First-principles data

| crystal | space group | system | theory | remark | result |
|---|---|---|---|---|---|
| clean GaAs(110) | - | reaction Sb (adatom) + As (top layer) → Sb (top layer) + As (adatom) (an adatom's exchange into the top layer), 1.35 nm² cell | r2SCAN+rVV10 | - | ZPE(final state) − ZPE(initial state) 0.00 eV |
| atomic Al adsorbed on Al/Ni-terminated NiAl(110) | - | - | rev-vdW-DF2 | this method missed its lab check | formation energy relative to the Al bulk phase 0.18 eV |
| polar orthorhombic (Pca21) HfO2 | - | (111) film at +2% biaxial strain | DFT-LDA | not checked against measurements | average low-frequency dielectric constant at constant strain 23.1; clamped out-of-plane dielectric constant of the film (static) 21.6; one third of the trace of the optical dielectric tensor 5.15; static dielectric tensor component ε11 at fixed strain, with 1 along the long axis a 20.3; constant-strain static dielectric constant, b-axis component 25.8; static dielectric tensor component ε33 at fixed strain, with 3 along the polar axis c 23.2 |
| Sr2Pd3P3 | Immm | r2SCAN structure, axes a < b < c | r²SCAN | - | mean Fermi velocity vF 5.52 ×10⁵ m/s |
| Zn2SiO4 glass | - | reaction Zn-O + H2O → Zn-OH + H-O of one molecule with one Zn-O bond, at one 2.09 Å bond picked for a low product, with the attacked Zn bonded to 4 O, and the leaving O to 1 Si and 2 Zn at angles of 97° and 137° to the bond | transition-state theory on r2SCAN+rVV10 | not checked against measurements; a learned potential made the glass; the search is unsure in glasses with a metal; rough, as the saddle's unstable mode wasn't resolved; a higher saddle may lie on the way; no tunnelling or back reaction | log10 of the first-order rate constant in s⁻¹ at 400 °C for a molecule adjacent to the bond 7.6; log10(r/s⁻¹) for the per-bond rate r at 400 °C and an equilibrium gas pressure of 1 bar 6.8; log10 of the first-order rate constant in s⁻¹ at 900 °C for a molecule adjacent to the bond 9.7; log10(r/s⁻¹) for the per-bond rate r at 900 °C and an equilibrium gas pressure of 1 bar 5.8 |
| molybdenum | Im-3m | freestanding 0.67 nm (110) film, 3 atomic layers, with 7.1 Cl atoms/nm² adsorbed in an ordered layer on the top face, 300 K, current along [1-1-1] | r²SCAN | not checked against measurements; the adsorbed atoms are so close that they probably repel and overlap | conductance per unit width in the ballistic limit 9.83 G₀/nm; Sharvin conductance per unit area 1.14 ×10¹⁵ S/m²; area-normalized ballistic conductance relative to bulk 0.945; conductivity relative to bulk at the same constant relaxation time 0.535; fraction of the adsorbate-free film's ballistic conductance along the same lattice direction 0.731 |
| bare TiN(100) | - | ordered monolayer of the phosphonic acid C4H11O3P (R-PO(OH)2 → RPO3H* + ½ H2, R = butyl), 3.2 molecules per nm², 2 per cell | optB88-vdW on rev-vdW-DF2 geometries | not checked against measurements; noisy by about 0.05 eV | substrate work function before coating 3.19 eV |
| TiN(001)/amorphous ZrO2/TiN(001) with an excess of 5.2 O atoms nm⁻² | - | O atom (bonded to 2 Ti at 1.90 to 2.03 Å and 1 Zr at 2.11 Å; 1.8 Å into the amorphous ZrO2 from the electrode's outer plane) in a stack | LAK ΔSCF on r2SCAN geometries | atoms' shifts narrowly missed their lab check; one small model of the interface; the oxide's binding energies are probably too high | O 1s core-electron binding energy (CEBE) from the Fermi level, with one-line calibration to experiment 529.50 eV |
| amorphous Y2Si2O7 | - | reaction Y-O + H2O → Y-OH + H-O of one molecule with one Y-O bond, lowest found in a search over such bonds | r2SCAN on r2SCAN+rVV10 geometries | the same calculation in r2SCAN+rVV10 missed its lab check on reaction energies; a learned potential made the glass; the search is unsure in glasses with a metal; the attacked bond doesn't fully break | product-state energy with the free molecule plus empty glass as the zero of energy (negative = more stable) -1.49 eV |
| LiSrGe2 | Pnma | r2SCAN structure, axes b < a < c | HSE | - | G/A (ballistic) across (001) 0.108 ×10¹⁵ S/m²; G/A (ballistic) across (100) 0.282 ×10¹⁵ S/m²; G/A (ballistic) across (010) 0.310 ×10¹⁵ S/m²; G/A (ballistic) across (110) 0.285 ×10¹⁵ S/m²; G/A (ballistic) across (101) 0.247 ×10¹⁵ S/m²; G/A (ballistic) across (011) 0.292 ×10¹⁵ S/m² |
| CH3O* on Si-terminated IrSi(011) (setting with b < a < c) | - | - | RPBE//rev-vdW-DF2 | the same calculation in rev-vdW-DF2 missed its lab check | E_f [CH4(g)/H2O(g)/H2(g) reference] 0.35 eV |
| amorphous SiO2 film surface with an areal OH density of 4.1/nm² | - | reaction [C4H9O3P]H* + Hf(NMe2)4 → [C4H9O3P]Hf(NMe2)3* + HNMe2 (Hf(NMe2)4 = tetrakis(dimethylamido)hafnium) at a full inhibitor layer of butylphosphonic acid (bound by BuPO3H2 + OH* → PC4H10O3* + H2O; 3.4 per nm²), less one molecule per cell,, 1.45 nm² cell, gas at 10 Pa | transition-state theory on r2SCAN+rVV10 | not checked against measurements; a chelated product may be lower; an upper limit; one patch of a glass that a learned potential made; the slab has a lower form; with estimated vibrations | log10 of the site-normalized net reaction rate in s⁻¹ at 150 °C, with competing channels neglected 4.1; log10 of the site-normalized net reaction rate in s⁻¹ at 250 °C, with competing channels neglected 4.1; log10 of the site-normalized net reaction rate in s⁻¹ at 350 °C, with competing channels neglected 4.0 |
| gas-phase dissociative electron attachment e⁻ + CuCp(OH) → CuCp + OH⁻ | - | - | PBE0-D3(BJ)//ωB97X-D3(BJ) | not checked against measurements; the double hybrid and the other functionals disagree | thermodynamic threshold energy at 0 K 1.39 eV |
| In2O3 in the amorphous phase | - | O atom (bonded to 4 In; 3.05 Å from the defect) at an O vacancy holding two H (charge +2; as one H on metal and a hydroxyl; the missing O was bonded to 4 In; nearest metals In at 2.0 Å, In at 2.1 Å, In at 2.7 Å, In at 2.8 Å and In at 3.8 Å) | HSE06 on r2SCAN geometries | such values missed their lab check; a learned potential made the glass; the sign means little, as η is near 1 | ¹⁷O quadrupole coupling constant (C_Q) -2.38 MHz |
| L21 Rh2CuSn | - | r2SCAN structure | LAK + Boltzmann transport with a constant mean free path | the same calculation in r2SCAN missed its lab check | low-field ordinary Hall constant at 295 K (positive if hole-like) 4.23 ×10⁻¹⁰ m³/C |
| reaction Mo(C6H6)2* → Mo(cyclo[CCHCHCHCHCH])(C6H6)* + H* on Mo/N-terminated β-Mo2N(001) | - | - | RPBE//rev-vdW-DF2 | - | apparent activation barrier, referenced to the gas-phase reactant 0.62 eV |